DFT results

r2SCAN+rVV10 gives the (01-12) surface of Rb4SrI6 (R-3c) a γ_surf of 0.22 J m-2.
DFT (PBEsol) gives the (061) surface of Y2Ni2In (Cmmm) (NSP calculation) a γ_surf of 1.37 J m-2.
r2SCAN meta-GGA predicts that the (101) surface of UPtZn (Pnma) has a γ_surf of 1.27 J m-2.
r2SCAN meta-GGA predicts that the (21-30) surface of W2Ni3Si Laves phase has a γ_surf of 3.11 J m-2.
r2SCAN+rVV10 gives the (010) surface of Hg8Zn3TiTe12 (P1) a γ_surf of 0.33 J m-2.
r2SCAN+rVV10 predicts that the (001) surface of Sc5Sb4Se (I4/m) has a γ_surf of 0.69 J m-2.
r2SCAN meta-GGA gives the (31-2) surface of Ag5Ga2 (C2/c) a γ_surf of 0.78 J m-2.
r2SCAN meta-GGA gives the (110) surface of Pr2Al2Ge (Immm) a γ_surf of 0.84 J m-2.
r2SCAN+rVV10 predicts that the (11-26) surface of MoF3 (R-3c) has a γ_surf of 1.15 J m-2.
r2SCAN meta-GGA predicts that the (01-1) surface of K4UO5 (P-1) has a γ_surf of 0.44 J m-2.
r2SCAN meta-GGA predicts that the (110) surface of CoGa35N36 (P3m1) has a γ_surf of 1.80 J m-2.
r2SCAN meta-GGA predicts that the (001) surface of SrMgSi (Pnma) has a γ_surf of 0.80 J m-2.